{"compound": "Al(C2H5)Cp adsorbed on Al-terminated Ni2Al3(10-11)", "method": "RPBE//rev-vdW-DF2", "remark": "the same calculation in rev-vdW-DF2 missed its lab check; an adsorbate's ring lies on the surface, and has nearly left its metal", "formation energy, ΔE_form, using solid Al, CH4 gas and H2 gas as references [eV]": 7.54}
{"compound": "single Cl-for-O substitution in an amorphous oxide with cation composition In:Ga:Zn = 4:2:3", "system": "for E_F at the conduction band minimum and ½Cl2 and ½O2 reservoirs, at the oxygen site formerly bound to indium at 2.05, 2.10 and 2.11 Å", "method": "HSE06", "remark": "a learned potential made the glass; not checked against measurements; one site in one model; includes a lasting rearrangement of the glass", "defect formation energy, q = +1 [eV]": 1.40}
{"compound": "SiH2I adsorbed on Ni/Si-terminated NiSi(111) precovered with 0.6 iPr-dad per nm²", "system": "1.54 nm² cell, iPr-dad: 1,4-diisopropyl-1,4-diazabutadiene", "method": "rev-vdW-DF2", "remark": "this method missed its lab check on clean surfaces", "formation energy taking SiH4(g), HI(g) and H2(g) as reference states [eV]": -1.91}
{"compound": "interstitial H near the interface of Si2N2O on Si(001)", "system": "4.5 Å into the amorphous Si2N2O from interface 2, bonded to 1 N at charge +1, bonded to 1 N at charge -1, Fermi level at the VBM of Si, against H2 molecules", "method": "HISS", "remark": "one site in one model; its rebonding leaves an atom further out short of a bond; the H stays a proton, with its electrons on the stack's own atoms; its depth differs with its charge; not checked against measurements", "formation energy (q = -1) [eV]": 2.26}
{"compound": "SiH3SiH2 on Ru(10-15) with 2.4 Me-amd nm⁻² preadsorbed", "system": "1.69 nm² cell, Me-amd: N,N'-dimethylacetamidinate", "method": "rev-vdW-DF2", "remark": "this method missed its lab check on clean surfaces; an adsorbate has partly split; an adsorbed state may be short-lived", "reaction energy of formation from gaseous SiH4 and gaseous H2 [eV]": -3.84}
{"compound": "SiH3SiHSiH3/CoSi2(111) (Si termination, PF3 precoverage 1.8 nm⁻²)", "system": "in-plane cell area 1.12 nm²", "method": "rev-vdW-DF2", "remark": "this method missed its lab check on clean surfaces; an adsorbed state may be short-lived", "reaction energy of formation from gaseous SiH4 and gaseous H2 [eV]": -1.10}
{"compound": "interstitial H in amorphous Sn-Zn oxide (Sn:Zn = 1:1)", "system": "mean over sites, Fermi level at the conduction band minimum, against ½H2", "method": "DD-PBE0", "remark": "a learned potential made the glass; not checked against measurements; some of its traps are shallow in r2SCAN, and may ionise in a larger cell", "defect formation energy, q = -1 [eV]": 0.04}
{"compound": "an O vacancy near the interface of Al2O3 on In-terminated InP(001)", "system": "4.6 Å into the amorphous Al2O3 from interface 1, the upper cation-terminated (001) face of InP against Al2O3, at a site bonded to 3 Al, Fermi level at the VBM of InP, against O2 molecules", "method": "HSE06", "remark": "one site in one model; a charge may be bound only by the small cell; not checked against measurements", "formation energy (q = +1) [eV]": 3.71}
{"compound": "single aluminum vacancy near the interface of fully strained Al0.25Ga0.75N on (0001)-oriented GaN", "system": "6.1 Å into the Al0.25Ga0.75N from interface 2, the N face, (000-1), of GaN against Al0.25Ga0.75N, at a site bonded to 4 N, Fermi level at the VBM of GaN, against fcc Al", "method": "HISS", "remark": "one site in one model; a hybrid's energy for a metal is a doubtful reference; not checked against measurements", "formation energy (q = 0) [eV]": 10.10, "formation energy (q = -1) [eV]": 11.71, "formation energy (q = -2) [eV]": 13.87}
{"compound": "H_i in a-Sn-Zn-O (Sn:Zn = 1:2)", "system": "averaged over 9 sites with 2 Zn around the site, E_F at the CBM, relative to ½H2", "method": "HSE06", "remark": "a learned potential made the glass; not checked against measurements; some of its traps are shallow in r2SCAN, and may ionise in a larger cell", "E_form at charge -1 (only hydride sites included at charge -1) [eV]": 0.92}
{"compound": "interstitial H atom near the interface of an Al2O3 layer on Ge(001)", "system": "2.2 Å into the Ge from interface 2, the lower (001) face of Ge against Al2O3, bonded to 1 O at charge +1, bonded to 1 Ge at charge -1, Fermi level at the VBM of Ge, against H2 molecules", "method": "HSE06", "remark": "one site in one model; not checked against measurements", "formation energy (q = 0) [eV]": 1.24, "formation energy (q = -1) [eV]": 1.50}
{"compound": "cyclic CCCHCCH(O)CH adsorbed on the Ir(100) surface", "method": "optB88-vdW//rev-vdW-DF2", "remark": "the same calculation in rev-vdW-DF2 missed its lab check", "formation energy taking H2O(g), CH4(g) and H2(g) as reference states [eV]": 7.67}
{"compound": "O vacancy near the interface of orthorhombic HfO2(100) on amorphous SiO2", "system": "3.0 Å into the orthorhombic HfO2 from interface 2, at a site bonded to 4 Hf, Fermi level at the VBM of orthorhombic HfO2, against O2 molecules", "method": "HISS", "remark": "one site in one model; the defect moves or rebonds away from this site; a nearby site is lower; a lower state of another sort isn't counted; not checked against measurements", "formation energy (q = +2) [eV]": -3.34}
{"compound": "Ti(CH2)(CH3) on the mixed silicon/titanium-terminated Ti5Si3 (0001) surface", "method": "r2SCAN+rVV10//rev-vdW-DF2", "remark": "the same calculation in rev-vdW-DF2 missed its lab check; run without spin, with rev-vdW-DF2's change with spin added; the program warned about an electronic state; some starts fell apart, so it may be short-lived", "formation energy, ΔE_form, using solid Ti, CH4 gas and H2 gas as references [eV]": 0.04}
{"compound": "germanium monovacancy near the interface of HfO2 with the (001) face of germanium", "system": "1.8 Å inside the Ge at interface 1, the upper (001) face against HfO2, a site bonded to 4 Ge, Fermi level at Ge VBM, with Ge as reservoir", "method": "r2SCAN", "remark": "one site in one model; includes a wider rearrangement of the stack; not converged with the cell's size; not checked against measurements", "formation energy (q = +1) [eV]": -0.76, "formation energy (q = 0) [eV]": 0.72, "formation energy (q = -1) [eV]": 0.22, "formation energy (q = -2) [eV]": 0.80, "formation energy (q = -3) [eV]": 2.47, "formation energy (q = -4) [eV]": 3.39}
{"compound": "interstitial O near the interface of amorphous HfO2 on amorphous InGaZn4O7", "system": "0.3 Å into the amorphous HfO2 from interface 2, bonded to 1 O at charge +2, bonded to 1 Hf + 1 In + 1 Zn at charge -2, Fermi level at the VBM of amorphous InGaZn4O7, against O2 molecules", "method": "HISS", "remark": "one site in one model; includes a wider rearrangement of the stack; its depth differs with its charge; not checked against measurements", "formation energy (q = +1) [eV]": -1.29}
{"compound": "CH2CCH2O/Co(0001) adsorption system", "method": "r2SCAN+rVV10//rev-vdW-DF2", "remark": "the same calculation in rev-vdW-DF2 missed its lab check", "formation energy taking CH4(g), H2O(g) and H2(g) as reference states [eV]": 3.35}
{"compound": "interstitial H near the interface of SiO2 on the polar faces of 4H-SiC (model 3)", "system": "4.9 Å into the 4H-SiC from interface 1, the Si face, (0001), of 4H-SiC against SiO2, bonded to 1 C + 1 Si at charge +1, bonded to 3 Si at charge -1, Fermi level at the VBM of 4H-SiC, against H2 molecules", "method": "HSE06", "remark": "one site in one model; not checked against measurements", "formation energy (q = +1) [eV]": 0.54, "formation energy (q = 0) [eV]": 2.97, "formation energy (q = -1) [eV]": 4.21}
{"compound": "interstitial H atom near the interface of a SiO2 layer on Si(111)", "system": "2.0 Å into a-SiO2 from interface 1, 1 O neighbours at q = +1, 1 Si neighbours at q = -1, E_F = E_VBM(Si), vs. H2 molecules", "method": "HISS", "remark": "one site in one model; not checked against measurements", "formation energy (q = +1) [eV]": 0.42}
{"compound": "extra O atom at an interstitial site near the amorphous HfO2/amorphous In3GaZn2O8 interface", "system": "a-HfO2, 5.1 Å from interface 1, bonding 3 Hf + 1 O (charge +2) / 3 Hf (charge -2), E_F = E_v of a-In3GaZn2O8, vs. the O2 molecule", "method": "HISS", "remark": "one site in one model; the defect moves or rebonds away from this site; a charge may be bound only by the small cell; not checked against measurements", "formation energy (q = +1) [eV]": 0.72}
{"compound": "H(ads) on Mo(321) predosed with Si to 5.4 atoms per nm²", "system": "in-plane cell area 1.11 nm²", "method": "optB88-vdW//rev-vdW-DF2", "remark": "the same calculation in rev-vdW-DF2 missed its lab check on clean surfaces", "formation energy with H2(g) as the reference state [eV]": -0.61, "change in E_ads with respect to the pristine surface (positive = less strongly bound) [eV]": 0.14}
{"compound": "Sn on Si's site near the interface of pseudomorphic Si0.75Ge0.25 on Si(001)", "system": "2.1 Å into the Si0.75Ge0.25 from interface 1, at a site bonded to 4 Si, Fermi level at the VBM of Si0.75Ge0.25, against grey Sn and Si", "method": "HISS", "remark": "one site in one model; a hybrid's energy for a metal is a doubtful reference; not checked against measurements", "formation energy (q = 0) [eV]": 0.53}
{"compound": "cyclo[CCCCHCHCH] adsorbed on Si-terminated tetragonal WSi2(112) precovered with 14.5 Si per nm²", "system": "in-plane cell area 1.24 nm²", "method": "r2SCAN+rVV10//rev-vdW-DF2", "remark": "the same calculation in rev-vdW-DF2 missed its lab check on clean surfaces; the surface itself rearranges; the layer rearranges into a lower form than its reference; the search may have missed a lower arrangement of the layer", "reaction energy of formation from gaseous CH4 and gaseous H2 [eV]": 7.29, "change in E_ads with respect to the pristine surface (positive = less strongly bound) [eV]": -0.27}
{"compound": "lanthanum on the silicon site near the SiO2/Si3N4 interface", "system": "1.8 Å into the amorphous SiO2 from interface 2, at a site bonded to 1 N + 3 O, Fermi level at the VBM of amorphous Si3N4, against double hcp La and Si", "method": "HISS", "remark": "one site in one model; a hybrid's energy for a metal is a doubtful reference; not checked against measurements", "formation energy (q = 0) [eV]": 1.57, "formation energy (q = -1) [eV]": 2.44}